First-principles data

| Formula | Space group | Theory | Energy of formation [eV per atom] |
|---|---|---|---|
| CuGaS5Sb2 | P3m1, No. 156 | rVV10 | -0.36 |
| Pb2GeSi5 | Cmm2 | DFT (r2SCAN) | 0.27 |